r²SCAN+SOC run on orthorhombic ordered W0.6Mo0.4 in Fmmm, Nb-on-W substitution (Nb_W) (next to 2 Mo and 6 W), 4.76% Nb finished: DOS near E_F (about ±0.4 eV) = 0.471 states/eV per atom
DFT (PBE) run on rock-salt PbSe in Fm-3m, neutral Se vacancy, 32-atom cell, Se-rich finished: ΔE_f = 2.17 eV
DFT (LDA) run on TiTaWMo in Cmm2, (010) surface, 6.8 Å film finished: specific surface energy = 2.89 J m-2
PET-OMat-S (machine-learned potential) run on orthorhombic platinum palladium silicide PtPdSi2 in Pmn21 finished: bulk modulus = 158 GPa
DFT (PBEsol) run on PdAu in R-3m, (11-20) surface, 9.9 Å film finished: specific surface energy = 1.62 J m-2
DFT (PBEsol) run on antiperovskite Sc3AlN finished: unit cell dimension a = 4.368 angstrom [measured: a = 4.4 Å (cubic)]
DFT (PBE) run on Sc3In2N5 in C2/m, Pb substituting for Sc (site 1 of 2), 1 in 9 finished: largest single-site spin moment (m_max) = 0.252 μ_B
rSCAN run on rhombohedral GeSb2S2Te2 in R3m, nanosheet, 1 layer (remark: doubtful) finished: ionization potential = 4.46 eV